| Formula | Case | Theory | Remark | Classical thermal barrier for hole capture from the 1D configuration-coordinate model, starting charge state -3 [eV] |
|---|---|---|---|---|
| monoclinic hafnia | N interstitial (N_i), net spin 1 μB at charge -2 and 0 μB at charge -3 | r2SCAN | one charge is never the lowest (negative U); the same atoms are lower as another defect; the carrier changes its orbital on the way; the host also self-traps holes; from an extrapolated curve; such barriers missed their lab check, and real ones can be far lower | 0.11 |